Simulation summary

Q: What does optB88-vdW//r²SCAN+rVV10 give for the reaction Ru(tmm)(CO)3 → Ru(tmm)(CO)2* + CO* (Ru(tmm)(CO)3 = tricarbonyl(trimethylenemethane)ruthenium) at a full inhibitor layer of pyridine (bound by pyridine → C5H4N* + ½ H2; 4.7 per nm²), less one molecule per cell, on bare W(110) surface (1.48 nm² cell) (remark: not checked against measurements; from a constrained structure, not a true saddle)?
A: The transition-state energy (relative to the separated reactants) is 1.43 eV, the activation barrier (from the adsorbed state) is 2.19 eV and the shift of the transition-state energy by the inhibitor (inhibited less uninhibited surface, each at its best site) is 5.98 eV.

Task: estimate the HSE06 on r²SCAN+rVV10 geometries result for Y-doped ferroelectric ZrO2 (Pca21, 12.5% cation substitution, 3.12% of O sites vacant for charge compensation) with dopants filling adjacent (001) cation planes one after another (stress-free, Zr28Y4O62 cell, uniform polarization reversal through the tetragonal structure) (remark: not checked against measurements; the polar phase is strongly distorted; the reversed state isn't stable).
Answer: barrier to reach the tetragonal phase 3.6 meV per formula unit

Q: What does ωB97M-V/SMD//B3LYP-D4 give for the aqueous oxidation of the Si-H bond of Si(BH3⁻)(SiH3)(OH)-H (a cluster model of silicon with boron) by peracetic acid (3 further explicit waters, etchant at 1 mol/L, one-step oxidation) (remark: this method missed its lab check)?
A: The Gibbs energy of the reactant complex relative to the separated reactants (25 °C) is 20.4 kJ/mol, the Gibbs energy of the transition state relative to the separated reactants (Si-O forms, H-O forms, Si-H breaks and O-O breaks, 25 °C) is 104.4 kJ/mol and the Gibbs energy of the product complex relative to the separated reactants (25 °C) is -425.4 kJ/mol.

Q: What does r2SCAN meta-GGA give for an O atom (bonded to 1 In and 2 Ga; 2.70 Å from the defect) at an O vacancy (charge 0; the missing O was bonded to 2 In and 2 Ga; nearest metals In at 1.9 Å, Ga at 2.2 Å, In at 2.3 Å, Ga at 2.4 Å and In at 2.9 Å) in amorphous InGaZnO_x (In/Ga/Zn molar ratio 3/2/1) (remark: such values missed their lab check; a learned potential made the glass; the sign means little, as η is near 1)?
A: The quadrupole coupling C_Q of ¹⁷O is 4.83 MHz and the field-gradient asymmetry η is 0.99.

Task: estimate the rev-vdW-DF2 result for the dissociation of adsorbed Co(CH2CHCH2)(CO)3 into adsorbed Co(CH2CHCH)(CO)3 and H on the Co/Si-terminated CoSi(100) surface (remark: this method missed its lab check).
Answer: activation barrier from the adsorbed reactant 0.55 eV and energy of the transition state relative to the gas-phase reactant -1.46 eV

Task: estimate the r2SCAN meta-GGA result for a N dopant on an O site adjacent to the F interstitial in quartz (O2Si) [No. 154] (charge 0, C1 symmetry, atom: the defect's N, with 1 F and 2 Si as neighbours).
Answer: on-site force constant (stiffest axis, with all other atoms held) 54.9 eV/Å², on-site force constant (middle axis, with all other atoms held) 31.7 eV/Å² and on-site force constant (softest axis, with all other atoms held) 4.08 eV/Å²

Task: estimate the harmonic transition-state theory on optB88-vdW//rev-vdW-DF2 result for the reaction CH3CCHCCH3* → CH3CCHCCH2* + H* on Al/Ir-terminated IrAl(110) (remark: the same calculation in rev-vdW-DF2 missed its lab check on barriers).
Answer: log10 of the forward rate constant in s⁻¹ (200 °C) 1.0, log10 of the forward rate constant in s⁻¹ (300 °C) 3.0, log10 of the forward rate constant in s⁻¹ (400 °C) 4.4 and log10 of the backward rate constant in s⁻¹ (300 °C, per site at unit coverages) 6.0

Q: What does DFT-LDA give for Lu-doped layered hexagonal AlN (33.3% of cation sites, layers held flat) (stress-free, one quasi-random Al32Lu16N48 cell) (remark: not checked against measurements)?
A: The lattice constant a is 3.461 Å and the lattice constant c is 4.384 Å.

Q: What does RPBE on r²SCAN geometries give for the Au interstitial in Si2Ta [No. 180] (remark: not checked against measurements)?
A: The solution energy (against bulk Au) is 4.55 eV.

Q: What does HSE06 on r²SCAN geometries give for heavily lanthanum-doped β-Ga2O3 (C2/m) with dopants occupying 4.17% of the gallium sites (1.6×10²¹ atoms/cm³) (periodic array of neutral dopants, site beside 6 O, at the undoped r2SCAN lattice, site symmetry m, no spin-orbit coupling) (remark: not checked against measurements)?
A: The band velocity relative to the undoped band's (corrected for the array's band folding, conduction band, at the level that one electron per dopant would reach) is 1, the spectral weight kept by the unfolded band (conduction band, at the level that one electron per dopant would reach) is 91 %, the share of the band on La (conduction band, at the level that one electron per dopant would reach) is 0.6 % and the share of the band on the replaced atom before doping (conduction band, at the level that one electron per dopant would reach) is 2.1 %.

Q: What does ωB97M-V//ωB97X-D3(BJ) give for gaseous IF3 (name: iodine trifluoride)?
A: The I 5p share of the extra electron's orbital in the relaxed anion is 61 %, the F 2p share of the extra electron's orbital in the relaxed anion is 35 % and the root-mean-square radius of the extra electron's orbital in the relaxed anion is 1.7 Å.

Q: What does transition-state theory on HSE06-D3(BJ)//r²SCAN+rVV10 give for MoO2Cl2 adsorbed on a full inhibitor layer of (dimethylamino)trimethylsilane (bound by SiMe3(NMe2) + H* → SiC3H9* + C2H7N; 3.4 per nm²), less one molecule per cell, on a-TiO2 (4.1 OH/nm²) (1.46 nm² cell) (remark: not checked against measurements; one patch of a glass that a learned potential made; with estimated vibrations)?
A: The Arrhenius activation energy of molecular desorption (400 °C) is 0.95 eV, the log10 of the rate constant of molecular desorption in s⁻¹ (250 °C) is 9.5, the log10 of the rate constant of molecular desorption in s⁻¹ (400 °C) is 11.5 and the log10 of the rate constant of molecular desorption in s⁻¹ (550 °C) is 12.8.

Task: estimate the PBEsol + non-self-consistent spin-orbit coupling on rescaled r²SCAN geometries result for a free-standing 0.45 nm diameter [110] nanowire of Nb [No. 229] (4 atoms per repeat, 300 K, current along the wire) (remark: not checked against measurements; the k-mesh may miscount a channel; run without spin, though it may be magnetic).
Answer: ballistic conductance (Fermi level shifted by -0.2 eV) 5.36 G₀, ballistic conductance (Fermi level shifted by -0.1 eV) 5.88 G₀, ballistic conductance (Fermi level shifted by +0.1 eV) 4.31 G₀ and ballistic conductance (Fermi level shifted by +0.2 eV) 3.90 G₀

Q: What does r²SCAN+rVV10 give for the etch step (*Si)3Si• + CH3F(g) → (*Si)3SiF + CH3(g) (the dangling bond taking F from CH3F) on Si(111), with one F on each top Si atom (1.15 nm² cell) (remark: not checked against measurements)?
A: The adsorption energy before reaction (negative if bound) is -0.29 eV, the reaction energy (from the separated reactants to the separated products) is -0.96 eV, the reaction energy (from the separated reactants to the adsorbed products, before desorption) is -1.07 eV and the desorption energy of the gaseous product is 0.11 eV.

Task: estimate the CCSD(T)//PBE0-D3(BJ) result for the gas-phase reaction SiEt(OMe)3 → Si(OMe)3 + Et.
Answer: bond dissociation enthalpy at 298 K 389.5 kJ/mol

Task: estimate the r2SCAN meta-GGA result for an extra Ag atom in amorphous Na2Si2O5 (charge 0, mean over cells) (remark: not checked against measurements; a learned potential made the glass).
Answer: barrier to migrate 10 Å from its lowest site 1.02 eV